Computed values

compound  space group  case  theory  result
Au2AgTeSe3I  Cm  uniaxially strained by +3% along [001], zero transverse strain  DFT (r2SCAN)  softest optical mode frequency at q = 0 (negative if unstable) 19.55 cm^-1
Au2ReTi3  P4/mmm  -  DFT (r2SCAN)  ΔEf -0.49 eV atom⁻¹
LiO8  Cm  at 1.5 GPa  DFT (r2SCAN)  a-axis length 7.872 Å; length of lattice vector c 4.900 Å; calculated density 2.518 g/cm3; average distance from each atom to its closest neighbor 1.313 Å; minimum distance from Li to its nearest neighbors 2.020 Å; volume change -4.119 %
FeSi4  Fmmm  -  DFT (PBEsol)  calculated electronic band gap 0.00 eV
Cu2ZnSnS2Se2  C2  -  DFT (r2SCAN)  cell volume per atom 21.4 Å³ per atom
K4CdN2  R-3m  -  DFT (r2SCAN)  calculated density 2.829 g/cm3; average distance from each atom to its closest neighbor 2.505 Å; a-axis length 5.132 Å; length of lattice vector c 22.91 Å; mean radius of the first coordination shell around the potassium site 3.178 Å
GaScSr  P4/nmm  in the SrScSn lattice  DFT (PBEsol)  average distance from each atom to its closest neighbor 3.098 Å; average Ga-site bond length (4 nearest neighbors) 2.861 Å
Ba3AlN3  P63/m  -  DFT (LDA)  cell volume per atom 21.6 Å³ per atom